DFT results

compound & system & method & quadrupole coupling constant of ⁶⁷Zn [MHz] & spin density integrated over the atom's Voronoi cell [electrons] \\
\hline
zinc(II) oxide & nitrogen-vacancy pair (N_O–V_Zn), charge +1, spin 1, about C1 symmetry, nucleus: Zn with 3 O at 1.92 to 1.95 Å and 1 N at 2.14 Å, 2.14 Å from the atom with the most spin & PBEsol on HSE06 geometries & 29.5 & 0.067 \\